Simulation summary

At the GFN1-xTB (tight binding) level, ordered Ga0.8Al0.2As (space group #119) shows a V/N of 23.6 A^3/atom.